DFT results

When grumiplucite (HgBi$_{2}$S$_{4}$) (C2/m) is calculated with r2SCAN+rVV10, the crystal density is 6.99 g/cc, the energy relative to the most stable decomposition products is -11 meV atom⁻¹ and the cohesive energy is 3.00 eV per atom. In the lab, it shows a density of 7 g/cm³ (grumiplucite, calculated from X-ray cell).
We ran r2SCAN+rVV10 on C6H4SBr2 (P21/c) and found that its crystal density is 2.39 g/cc, its energy relative to the most stable decomposition products is 192 meV atom⁻¹ and its cohesive energy is 4.69 eV per atom.
When ScFeLi$_{2}$O$_{4}$ (Imma) is calculated with r2SCAN+U, the crystal density is 3.84 g/cc and the energy relative to the most stable decomposition products is 47 meV atom⁻¹.
When Zr$_{3}$N (R-3c) is calculated with r2SCAN, the crystal density is 6.55 g/cc, the cohesive energy is 6.49 eV per atom and the density of states at the Fermi level is 0.78 per eV per atom.
We ran r2SCAN on Zr3O2 (R-3c) and found that its crystal density is 7.06 g/cc, its energy relative to the most stable decomposition products is 64 meV atom⁻¹, its cohesive energy is 6.84 eV per atom and its density of states at the Fermi level is 0.16 per eV per atom.
When HgPd$_{23}$Sb$_{12}$Te$_{12}$ (R3) is calculated with r2SCAN, the crystal density is 9.06 g/cc, the energy relative to the most stable decomposition products is 28 meV atom⁻¹, the cohesive energy is 3.55 eV per atom and the density of states at the Fermi level is 0.42 per eV per atom.
When WP$_{2}$O$_{7}$ (Pa-3) is calculated with r2SCAN+U, the crystal density is 4.17 g/cc and the energy relative to the most stable decomposition products is 38 meV atom⁻¹.
When ZrLu$_{2}$O$_{5}$ (C2/c) is calculated with r2SCAN, the crystal density is 7.84 g/cc, the energy relative to the most stable decomposition products is 68 meV atom⁻¹ and the cohesive energy is 7.29 eV per atom.
We ran r2SCAN on UAlGe2 (P4/mmm, No. 123) and found that its crystal density is 8.97 g/cc, its energy relative to the most stable decomposition products is -25 meV atom⁻¹, its cohesive energy is 4.56 eV per atom and its density of states at the Fermi level is 0.61 per eV per atom.
We ran r2SCAN on Nb$_{3}$ScN$_{4}$ (Pm-3m) and found that its crystal density is 7.32 g/cc, its energy relative to the most stable decomposition products is 200 meV atom⁻¹, its cohesive energy is 6.72 eV per atom and its density of states at the Fermi level is 0.43 per eV per atom.
When Co$_{6}$Sc$_{12}$Te (Im-3) is calculated with r2SCAN, the crystal density is 4.65 g/cc, the energy relative to the most stable decomposition products is 53 meV atom⁻¹, the cohesive energy is 4.44 eV per atom and the density of states at the Fermi level is 0.58 per eV per atom.
We ran r2SCAN+rVV10 on Ni$_{12}$Y$_{2}$As$_{7}$ (P-6) and found that its crystal density is 8.29 g/cc, its energy relative to the most stable decomposition products is -8 meV atom⁻¹, its cohesive energy is 4.81 eV per atom and its density of states at the Fermi level is 0.51 per eV per atom.
When Ag2HgGeSeS3 (Pc) is calculated with r2SCAN, the crystal density is 5.76 g/cc, the energy relative to the most stable decomposition products is 8 meV atom⁻¹ and the cohesive energy is 2.95 eV per atom.
We ran r2SCAN+D4 on diniobium carbide (Nb$_{2}$C) (P-3m1) and found that its crystal density is 7.79 g/cc, its energy relative to the most stable decomposition products is 12 meV atom⁻¹ and its density of states at the Fermi level is 0.28 per eV per atom. In the lab, it shows a density of 7.85 g/cm³ (Mo2C type, x-ray).
We ran r2SCAN+rVV10 on ilmenite-type MnZnO$_{3}$ and found that its crystal density is 5.79 g/cc, its energy relative to the most stable decomposition products is 3 meV atom⁻¹ and its cohesive energy is 4.67 eV per atom.
When Y3GaO (Cmcm) is calculated with r2SCAN, the crystal density is 5.55 g/cc, the energy relative to the most stable decomposition products is 36 meV atom⁻¹, the cohesive energy is 5.19 eV per atom and the density of states at the Fermi level is 0.50 per eV per atom.
We ran r2SCAN on τ-boride Co$_{21}$U$_{2}$B$_{6}$ and found that its crystal density is 10.05 g/cc, its energy relative to the most stable decomposition products is 6 meV atom⁻¹, its cohesive energy is 5.26 eV per atom and its density of states at the Fermi level is 0.84 per eV per atom.
We ran r2SCAN on AgGe$_{3}$Te$_{4}$ (Pm) and found that its crystal density is 6.55 g/cc, its cohesive energy is 2.97 eV per atom and its density of states at the Fermi level is 0.36 per eV per atom.
We ran r2SCAN+U+rVV10 on LaNi2AsO6 (P1) and found that its crystal density is 5.84 g/cc and its energy relative to the most stable decomposition products is 194 meV atom⁻¹.
We ran r2SCAN on OsNiNb (P6$_{3}$/mmc) and found that its crystal density is 13.59 g/cc, its energy relative to the most stable decomposition products is -60 meV atom⁻¹, its cohesive energy is 6.70 eV per atom and its density of states at the Fermi level is 0.42 per eV per atom.
We ran r2SCAN on BaMg2In2 (I4/mmm) and found that its crystal density is 4.62 g/cc, its energy relative to the most stable decomposition products is -22 meV atom⁻¹, its cohesive energy is 2.47 eV per atom and its density of states at the Fermi level is 0.44 per eV per atom.
When Pb$_{2}$ZnHgSb$_{4}$ (I-4) is calculated with r2SCAN+rVV10, the crystal density is 7.09 g/cc, the energy relative to the most stable decomposition products is 114 meV atom⁻¹, the cohesive energy is 2.40 eV per atom and the density of states at the Fermi level is 0.12 per eV per atom.
When MnTi$_{7}$O$_{40}$S$_{8}$ (P1) is calculated with r2SCAN, the crystal density is 2.96 g/cc, the energy relative to the most stable decomposition products is 6 meV atom⁻¹ and the cohesive energy is 5.23 eV per atom.
When BaZrTeO6 (P-31c) is calculated with r2SCAN, the crystal density is 5.15 g/cc, the energy relative to the most stable decomposition products is 12 meV atom⁻¹ and the cohesive energy is 5.54 eV per atom.
We ran r2SCAN on Cd$_{4}$HgS$_{5}$ (P6$_{3}$mc) (no spin) and found that its crystal density is 5.27 g/cc and its cohesive energy is 2.64 eV per atom. As measured, Cd4HgS5 (phase not stated) has a density of 5.492 g/cm³ (orthorhombic, X-ray density from lattice parameters).
We ran r2SCAN+rVV10 on Sb$_{2}$Te$_{2}$S (Pnma) and found that its crystal density is 5.88 g/cc, its energy relative to the most stable decomposition products is 47 meV atom⁻¹ and its cohesive energy is 2.86 eV per atom.
We ran r2SCAN on GeTa$_{2}$O$_{6}$ (Pnma) and found that its crystal density is 7.19 g/cc, its energy relative to the most stable decomposition products is 80 meV atom⁻¹ and its cohesive energy is 6.72 eV per atom.
When Cu2HgGeTe2Se2 (C2) is calculated with r2SCAN+rVV10, the crystal density is 6.63 g/cc, the energy relative to the most stable decomposition products is 21 meV atom⁻¹, the cohesive energy is 3.12 eV per atom and the density of states at the Fermi level is 0.01 per eV per atom.
When Cr3Ir5 (Amm2) is calculated with r2SCAN, the crystal density is 16.96 g/cc, the energy relative to the most stable decomposition products is 7 meV atom⁻¹, the cohesive energy is 6.00 eV per atom and the density of states at the Fermi level is 0.61 per eV per atom.
When Mg$_{4}$Te$_{3}$Se (P-43m) is calculated with r2SCAN+rVV10, the crystal density is 3.70 g/cc, the energy relative to the most stable decomposition products is 20 meV atom⁻¹ and the cohesive energy is 3.30 eV per atom.
We ran r2SCAN+rVV10 on calcium magnesium oxide (CaMgO$_{2}$) (Pmmn) and found that its crystal density is 3.48 g/cc, its energy relative to the most stable decomposition products is 95 meV atom⁻¹ and its cohesive energy is 5.49 eV per atom.
We ran r2SCAN on tricalcium aluminate (Ca$_{3}$Al$_{2}$O$_{6}$) (I4/mmm) and found that its crystal density is 3.56 g/cc, its energy relative to the most stable decomposition products is 42 meV atom⁻¹ and its cohesive energy is 6.02 eV per atom. Measurements on Ca3Al2O6 (phase not stated) find a density of 3.038 g/cm³ (298 K, cubic).